At the r²SCAN+rVV10 level, single iron adatom on suspended monolayer WS2 (1H polytype) without defects (adatom at its adsorption site, supercell with 81 sheet atoms) shows a highest filled level relative to the vacuum (on the atom's side) of -4.78 eV and a lowest empty level relative to the vacuum (on the atom's side) of -3.75 eV. At the r²SCAN-D4//ωB97X-D3(BJ) level, the gas-phase dissociative electron attachment e⁻ + SiMeI3 → SiMeI2 + I⁻ (remark: not checked against measurements) shows a thermochemical threshold energy at 0 K of -0.08 eV. At the r²SCAN on r²SCAN+rVV10 geometries level, a C atom (in C6H18N3Ti; bonded to 3 H and N; one of 6 alike) of the adsorbed product of the step Ti(NMe2)4 → Ti(NMe2)3* + NMe2* on Ru(0001), with a quarter layer of O in hcp hollows (2×2) (coverage 0.99 per nm²) (remark: the product may have lower forms; the hole is probably overscreened in this small cell; a charge-transfer final state, so the main line may lie higher) shows a Bader charge of C (with the core hole, counting its charge) of -0.75 e and an adsorbate's gain of Bader electrons with the core hole (which overstates the charge transfer) of 0.68. At the ωB97M-V//r²SCAN+rVV10 level, H2 adsorbed on a full inhibitor layer of benzenethiol (bound by PhSH + OH* → C6H5S* + H2O; 2.7 per nm²) on a-Al2O3 (7.2 OH/nm²) (surface cell area 1.11 nm²) (remark: r2SCAN+rVV10 missed its lab check on layers' densities and losses; includes a surface proton's move; one patch of a glass that a learned potential made; the reference surface relaxed to a lower form; the slab has a lower form) shows a molecular adsorption energy (negative if bound) of -0.09 eV. At the r²SCAN on r²SCAN+rVV10 geometries level, an O atom (in C7H9O2Si; bonded to H and Si; accepting an H bond from O) of the adsorbed product of the step O-SiPh(OMe)2* + H2O → O-SiPh(OH)(OMe)* + MeOH (earlier: SiPh(OMe)3 binds at O-H and loses OMe as MeOH) on a-SiO2 (4.1 OH/nm²) (coverage 0.69 × 10¹⁴ cm⁻²) (remark: one small patch, and a learned potential made the glass; the surface is metastable, as it has a lower form; the product may have lower forms) shows a Bader charge of O (ground state) of -1.47 e, a Bader charge of O (with the core hole, counting its charge) of -0.85 e and an adsorbate's gain of Bader electrons with the core hole (which overstates the charge transfer) of 0.09. At the DD-PBE0 on HSE06 geometries level, interstitial O in monoclinic ZrO2 (charge +1, spin 1/2, about C1 symmetry, nucleus: Zr with 7 O at 2.07 to 2.27 Å, 3.25 Å from the atom with the most spin) (remark: this charge is never the stable one; the isotropic part is numerically unsure by about 3 MHz; the isotropic part lacks core polarization) shows an isotropic ⁹¹Zr hyperfine coupling a of 2.84 MHz. At the r²SCAN+rVV10//rev-vdW-DF2 level, O atom transfer from adsorbed CH3CH(CH3)O to the Al-terminated Al3Ti(110) surface, leaving CH3CHCH3* (remark: not checked against measurements) shows a reaction energy (each species adsorbed separately) of -0.62 eV. According to r2SCAN, an O atom (neighbours Zn at 1.95 Å (which has 4 O), Ga at 1.96 Å (4 O), In at 2.11 Å (5 O), In at 2.26 Å (6 O); 2.46 Å from the defect) at interstitial H (charge -1; as H on metal; nearest metals Ga at 1.6 Å, Ga at 1.8 Å, Ga at 2.6 Å, Zn at 2.7 Å and Zn at 3.4 Å) in low-density amorphous structure of InGaZnO4 at 5.24 grams per cubic centimetre (remark: not checked against measurements; a learned potential made the glass; usually not the lowest form at this charge; without the cell's charged background, about 0.2 eV higher per unit of positive charge; with the core hole its sign may differ) has an initial-state O 1s binding-energy shift (relative to its element's mean in the defect-free film) of -0.33 eV and an initial-state O 1s binding-energy shift (relative to the same atom without the defect) of -0.43 eV. According to r²SCAN ΔSCF on r²SCAN+rVV10 geometries, a surface Ta atom (bonded to 4 N, and to N of the adsorbate; 0.5 Å below the adsorbate-free surface's top heavy atom) beside intact adsorbed HfCp(NMe2)3 on clean, distorted cubic TaN(100) surface (coverage 0.65 × 10¹⁴ cm⁻²) (remark: its lab check passed, but had no case like this; the thin slab distorts; the surface is metastable, as it has a lower form; the slab is probably too thin, so it may be 0.4 eV off; its calibration, in a metal, may not carry over; a bond of the surface opens) has a core-level Ta 4f7/2 binding energy (from the Fermi level, calibrated to one measured line) of 23.39 eV. According to r2SCAN, GaAs (#216) (under hydrostatic tension) has a triaxial modulus 3B (three times the bulk modulus) of 216 GPa. At the LDA level, perovskite SrTiO3 with 5 Sn for Ti in 8 formula units (one quasi-random cell, stress-free) (remark: not checked against measurements) shows an energy relative to 0.375 perovskite SrTiO3 + 0.625 perovskite SrSnO3 of 37.1 meV per formula unit. According to r²SCAN+rVV10, an unsupported 8-cation-layer (101) slab cleaved from ferroelectric o-HfO2 (Pca21) (bulk P along [001], NH-substituted surfaces (1 O replaced per 36 Å² on each)) (remark: the same calculation in HSE06 missed its lab check; it may have no barrier to the lower form; sensitive to the arrangement of H; only metastable; the k-mesh can miss a band edge) has an ionisation energy (from the bulk band edge, polarization's positive face) of 5.34 eV and an ionisation energy (from the bulk band edge, polarization's negative face) of 7.20 eV. According to r²SCAN+rVV10, the etch step *Al + *OH + HF(g) + NH3(g) → *Al-F + H2O(g) + NH3(g) (HF turning OH into H2O, with NH3 as the proton's relay) on (0001)-oriented AlN whose top aluminum layer is 75% OH-capped and 25% H2O-capped (cell area 1.00 nm²) (remark: other bonds change too; the polar slab has an unscreened field; the saddle covers only a later part of the step; the surface is metastable, as it has a lower form; so low a frequency is only rough) has a lower bound on the transition state's imaginary frequency of 135 cm-1. According to HSE06 (relaxed in HSE06), O_i in a-In-Ga-Zn-O (In:Ga:Zn = 2:3:1) (at a site where it rests at charge 0 as a peroxide ion, with O bonded to Ga at 2.11 Å, In at 2.20 Å, In at 2.54 Å, and O bonded to Ga at 2.16 Å, In at 2.17 Å, In at 2.48 Å, Fermi level at the conduction band minimum, against ½O2) (remark: a learned potential made the glass; not checked against measurements, and a related check on crystals missed; one site in one model) has a formation energy (charge 0) of 0.94 eV. At the scalar-relativistic MP2 level, the Cd–Ba pair (neutral atoms, isolated) (energies in the center-of-mass system, classical scattering by the repulsive branch of the lowest state identified) (remark: not checked against measurements; less sure, as one determinant describes the pair poorly) shows a momentum-transfer cross section (at 100 eV) of 5.69 Å², a momentum-transfer cross section (at 300 eV) of 3.64 Å², a momentum-transfer cross section (at 1000 eV) of 2.09 Å² and a momentum-transfer cross section (at 3000 eV) of 1.12 Å². According to a collision-limit estimate on PBE0-D3(BJ), the gas-phase reaction Zr(MeCp)I3 → Zr(MeCp)I2 + I (remark: not checked against measurements) has a log10 of an upper bound on the high-pressure rate constant in s⁻¹ (200 °C) of -17.0, a log10 of an upper bound on the high-pressure rate constant in s⁻¹ (300 °C) of -11.0 and a log10 of an upper bound on the high-pressure rate constant in s⁻¹ (400 °C) of -6.8.